{"compound": "alpha-gallium nitride", "system": "complex formed by a Ga vacancy and a Mn-for-Ga substitution, spin state with total moment 4 μB for defect charge +1 and 5 μB for defect charge 0", "method": "HISS + one-dimensional multiphonon theory with HSE06 coupling", "remark": "a lower electronic state was found; the spin is unsure; from an extrapolated curve; such values missed their lab check badly, and real capture can be far faster", "direct nonradiative multiphonon hole capture cross section at room temperature, initial charge state 0 [cm²]": 2.2e-14}